Calculated properties

| Compound | Symmetry | Case | Theory | Work function Φ [eV] |
|---|---|---|---|---|
| Mg4PdY | Pmma | (212)-oriented surface | r2SCAN | 3.72 |
| AlLa3O | Pm-3m | (110)-oriented surface | r2SCAN | 2.33 |
| Ni2Tb2Zn | Immm | (001)-oriented surface, NSP calculation | r2SCAN | 2.59 |
| B3CrMn | Cmcm | (101)-oriented surface | r2SCAN | 4.89 |
| Ag6In2Zn | P42/mnm | (100)-oriented surface | r2SCAN | 4.24 |
| BV2 | I4/mcm | (112)-oriented surface | r2SCAN | 3.32 |
| Co4GaMn3 | I4/mmm | (112)-oriented surface | r2SCAN | 4.10 |
| Y2GaS | Cmcm | (010) surface | r2SCAN+rVV10 | 2.85 |
| PtPb2 | Fm-3m | (110) surface | r2SCAN | 3.99 |
| In3Lu5 | P63/mcm | (0001)-oriented surface | r2SCAN | 3.20 |
| BFeMn | C2/m | (110)-oriented surface | r2SCAN | 4.81 |
| C2HoW | Pnma | (102)-oriented surface | r2SCAN | 3.36 |
| AlTa3 | Cmcm | (010)-oriented surface | r2SCAN | 4.78 |
| B2Fe5 | C2/c | (20-1)-oriented surface | r2SCAN | 4.72 |
| Al6MoZr | P4/mmm | (113)-oriented surface | r2SCAN | 4.16 |
| AsAu2P2 | C2/m | (010)-oriented surface | r2SCAN | 5.15 |
| BiSc6Se5 | C2/m | (10-1)-oriented surface | r2SCAN | 3.06 |
| HfOZr4 | C2/c | (40-1)-oriented surface | r2SCAN | 3.32 |
| C2Nb2V | R-3m | (01-18)-oriented surface | r2SCAN | 3.73 |
| Au2Cd3 | P-3m1 | (11-20)-oriented surface | r2SCAN | 4.30 |
| AsCu8 | I4/mmm | (111)-oriented surface | r2SCAN | 4.56 |
| Sc2Al | P63/mmc | (10-13) surface | r2SCAN | 3.45 |
| NSiTi2 | P63/mmc | (10-10)-oriented surface | r2SCAN | 3.60 |
| Ba3LaO4 | C2/m | (31-1)-oriented surface | r2SCAN | 2.52 |